Simulation summary

compound  space group  system  method  result
MgMoNi₂C  No. 123  using the MgFeNi₂C cell parameters  LDA  net moment 0.1 μB per atom
K₂Li₂PtO₄  No. 12  +1% strain along [001], no Poisson relaxation  r²SCAN  energy relative to the unstrained cell 0.481 meV/atom; uniaxial stress, positive in tension 1.258 GPa
Ba₂Mn₂Ni₂SbAs₃  No. 5  -  SevenNet-l3i5 (machine-learned potential)  energy of formation -0.6 eV per atom
WOF₃  No. 63  -  LDA  density of states within about 0.4 eV of the Fermi level 0.579 states/eV per atom
MoGaSb  I4mm  -  r²SCAN  lattice constant a 3.461 Å; lattice constant c 8.617 Å; density 9.249 g/cm³; mean distance to the nearest neighbour 2.769 Å; mean distance from Ga to its 10 nearest neighbours 2.848 Å
Cs2SrF4  I4/mmm  at 4 GPa  PBEsol  volume 21 Å³ per atom
In₂Ga₃P₄Sb  No. 160  -  PBE0  calculated band gap 1.0 eV
Y2HfTi3Ir4  C222  +1.6% uniaxial strain along [100], other dimensions held  r²SCAN  calculated band gap 0.0 eV
C54 RuAl₂  -  at 3 gigapascals  r²SCAN  calculated smallest direct gap 1.367 eV
NbHfCN  No. 160  -  r2SCAN+rVV10  density of states within about 0.2 eV of the Fermi level 0.325 states/eV per atom; mean Fermi velocity 6.771 10⁵ m/s
SrRu₂GeAs  No. 107  -  PET-OMat-S (machine-learned potential)  energy of formation -0.6 eV per atom
Fr₂CsK₃Br₆  No. 12  -  r²SCAN  energy of formation -2.1 eV per atom